formula & symmetry & case & theory & remark & calculated minimum vertical band gap [eV] & experiment \\
\hline
tetragonal antiperovskite Li$_{2}$HOCl & - & free-standing 2D crystal, layer number N = 1 & TASK & doubtful & 5.224 & - \\
MgCd4Se5 & Cm & (010) surface, 8.6 Å film & vdW-DF3-opt2 & - & 1.467 & - \\
(010) B$_{3}$PAsSb surface & No. 8 & t$_{film}$ = 6.8 Å & r2SCAN meta-GGA & - & 0.934 & - \\
(100) Ga$_{5}$N$_{2}$P$_{3}$ surface & No. 44 & t$_{film}$ = 5.4 Å & DFT (PBEsol) & - & 1.042 & - \\
(001) CdTl$_{2}$GeSe$_{4}$ surface & No. 121 & t$_{film}$ = 10.0 Å & HSE06 hybrid DFT & - & 0.503 & bulk CdTl2GeSe4 (tetragonal, I-42m): band gap 1.71 eV \\
KBr3 & P-1 & (001) surface, 21.0 Å film & N12-SX & - & 2.759 & - \\
Pt$_{3}$Ti$_{3}$Ge$_{2}$Si & No. 44 & - & r2SCAN meta-GGA & - & 1.277 & - \\
(010) HgAgSI surface & No. 19 & t$_{film}$ = 11.3 Å & DFT (PBEsol) & - & 1.597 & - \\